Calculated properties

ωB97M-V//ωB97X-D3(BJ) gives the gas-phase dissociation ZrCl3(SMe)⁻ → ZrCl3 + SMe⁻ (remark: not checked against measurements) a ΔE of dissociation at 0 K of 3.30 eV. DD-PBE0 gives V_O in a-In-Ga-O (In:Ga = 1:5) (180-atom sample no. 6, Fermi level at the conduction band minimum, against ½O2) (remark: a learned potential made the glass; not checked against measurements) a ΔE_f of the most stable configuration among the sites, q = 0 of 2.40 eV. r²SCAN gives fluorine at an interstitial site (F_{i}) in cubic Al3Sc [Pm-3m] (another low site, F next to 2 Al, 1.48 Å from the nearest ideal Al site) a smallest ħω of the three localized F modes in a rigid host lattice of 21 meV, a second-lowest of the three local vibrational mode energies of F (host atoms fixed) of 25 meV and a ħω_max of the three F modes (fixed host) of 58 meV. r2SCAN+rVV10 gives the removal of one surface atom as WF6(g) on initially bare W(110), after adsorbing 21.2 F per nm² (0.85 nm² cell) (remark: not checked against measurements; a rebuilt layer, which a real surface needn't reach; an upper bound) an energy cost of removal at the easiest site found, with any ligands abstracted from the surface of 0.52 eV. PBE0-D3(BJ)//ωB97X-D3(BJ) predicts that the gas-phase dissociative ionization e⁻ + SiH → Si⁺ + H + 2 e⁻ (remark: not checked against measurements) has a reaction threshold energy from thermochemistry at 0 K of 11.17 eV. ωB97X-D3(BJ) predicts that gaseous Fe(CO)4(NH3)⁻ (doublet, in loosely held pieces, anion of: amminetetracarbonyliron) has a shortest Fe–C distance of 1.772 Å and a distance between the iron and nitrogen atoms of 3.992 Å. RPBE predicts that the Al adatom on Al/Zr-terminated CrB-type ZrAl(111) (ideal cut, lowest-energy termination) (remark: the same calculation in r2SCAN missed its lab check on pure metals' adatoms; uses lower magnetic states in which it wasn't relaxed) has a migration energy barrier in the [10-1] direction of 0.86 eV, a Q_∥ (E_f + E_m) for diffusion parallel to [10-1], stoichiometric crystal at 300 °C of 1.41 eV, a barrier height for migration crosswise to [10-1] of 1.06 eV and an activation energy for diffusion perpendicular to [10-1] (formation + migration), stoichiometric crystal at 300 °C of 1.61 eV. B2GP-PLYP-D3(BJ)//ωB97X-D3(BJ) gives gaseous InFCl2 (name: dichlorofluoroindium) (remark: not checked against measurements) a vertical IE of 12.04 eV, an adiabatic ionization energy (AIE) of 11.34 eV, an EA_v of 1.24 eV, an adiabatic electron affinity (AEA) of 2.44 eV and an anion vertical detachment energy of 3.50 eV. optB88-vdW//r2SCAN+rVV10 gives the reaction Mo(NMe2)4 → Mo(NMe2)3* + NMe2* (with further changes of bonds; Mo(NMe2)4 = tetrakis(dimethylamido)molybdenum) on hydroxylated (-111) surface of monoclinic ZrO2, with 4.5 bridging OH groups per nm² (1.33 nm² cell) (remark: r2SCAN+rVV10 missed its lab check on barriers; a lower path may exist; includes a rearrangement of the surface; its electronic state is in doubt) an activation barrier from the adsorbed state of 1.12 eV. PBEsol predicts that the band of the antisymmetric Hf-N stretch of N bonded to two C and Hf (mixed with the rock of CH3 bonded to N; one mode per cell) at the reacting site after the step Ge-H* + Hf(NEtMe)4 → Ge-Hf(NEtMe)3* + HNEtMe on (2×1)-reconstructed Ge(100) surface with each dimer atom capped by a single H (1.3 nm² cell) (remark: not checked against measurements; the product may have lower forms; rough, from few k-points) has a per-cell infrared absorption intensity summed over x and y in the surface plane of 35 km/mol. rev-vdW-DF2 predicts that adsorbed Cl atom on CO-precovered Rh(111), CO precoverage 7.9 × 10¹⁴ cm⁻² (1.01 nm² cell) (remark: this method missed its lab check on clean surfaces) has an adsorption energy E_ads (negative = bound) of -2.94 eV and an E_ads − E_ads(clean surface), positive if weaker of 0.66 eV. scalar-relativistic r2SCAN gives an isolated neutral Ca–Te atom pair (lowest electronic state found) an energy of the next electron configuration found above the lowest at 1.6 Å separation of 0.41 eV and an energy of the next electron configuration found above the lowest at 1.8 Å separation of 0.84 eV.